First-principles data

Compound  Symmetry  Case  Functional  Result
monoclinic Sn4TeS3  Pm  -  r2SCAN+rVV10  bulk modulus 31 GPa
triclinic Bi4Nb10TcTeO36  P-1  -  DFT-r2SCAN  shear modulus 73 GPa; Young's modulus 177 GPa
triclinic IrSbPS4Br3  P-1  -  r2SCAN+rVV10  net magnetic moment 0.0 μB per atom
monoclinic BaMg2AlSb3  C2/m  -  DFT-HSE06  computed band gap 1.4 eV
orthorhombic Sr2MgGeO5(010) surface  Ima2  -  DFT-r2SCAN  surface energy 1.3 J/m²
monoclinic Sc2CoRhGe2  P2_1/m  -  DFT-r2SCAN  density 6.88 g/cm³; energy above competing phases 6 meV/atom; cohesive energy 5.19 eV/atom; states at Fermi level 0.37 per eV per atom
NaCa2Cd2Ga9  Immm  -  a learned potential, on a structure that the potential relaxed and DFT didn't  volume by a learned potential, on a structure that it relaxed and DFT didn't 20.41 Å³ per atom; formation energy by a learned potential, on a structure that it relaxed and DFT didn't -0.267 eV per atom; energy above rivals by a learned potential, on a structure that it relaxed and DFT didn't 31 meV per atom
trigonal KCuMgSnS4(0001) surface  P3_1  -  DFT-r2SCAN  surface energy 0.3 J/m²
tetragonal NaRh5P3  P4/nmm  compare: mixture  LDA against the same mixture relaxed again  energy in LDA above the mixture of its competing phases 32 meV per atom
monoclinic CsSc4S6  P2/m  -  DFT-r2SCAN  shear modulus 25 GPa; Young's modulus 62 GPa
tetragonal KBa2SbS5  I4/mcm  -  r2SCAN+rVV10  bulk modulus 32 GPa
cubic In2WO4  Fd-3m  -  DFT-r2SCAN  shear modulus 7 GPa; Young's modulus 21 GPa